1. Si, monovacancy next to an Al substitutional (V_Si–Al_Si), net spin 0 μB at charge +1 and 1 μB at charge 0: HISS (remark: this method missed its lab check) donor level (0/+1) above Ev 0.34 eV, donor level (0/+1) below Ec 1.08 eV
2. gas-phase reaction AlH2(MeCp) → AlH + cyclo[C(CH3)CHCH2CHCH]: transition-state theory on ωB97M-V//PBE0-D3(BJ) with Lindemann falloff (remark: this method missed its lab check on main-group rates; a bond opens before this saddle, over an unknown barrier) log₁₀ kub (s⁻¹), upper bound at T = 300 °C and p(N2) = 100 Pa -6.9
3. 4H-SiC in P6_3mc, missing C atom next to C-site O (V_C–O_C), 4H polytype, charge -1, spin 1/2, on the hexagonal site of C and the quasi-cubic site of C, about Cs symmetry, nucleus: Si with 4 C at 1.88 to 1.92 Å, 4.15 Å from the atom with the most spin: PBEsol on HSE06 geometries (remark: the isotropic part lacks core polarization) isotropic part of the ²⁹Si hyperfine tensor -26.0 MHz, anisotropic ²⁹Si hyperfine constant b (A∥ = a + 2b) -0.15 MHz
4. Ir(111) slab with a p(2×2) array of O adatoms in threefold fcc positions (¼ monolayer), C atom (in CF; bonded to F, and to O and Ir of the surface) of reacted CF2 (split into CF (on Ir and O) and F (on Ir)), coverage 0.98 per nm²: r2SCAN+rVV10 (remark: other products may be lower) length of the C–F bond 1.32 Å, carbon–oxygen bond distance to the surface 1.24 Å, carbon–iridium bond distance to the surface 1.98 Å, perpendicular height above the outermost heavy atom of the adsorbate-free substrate 0.7 Å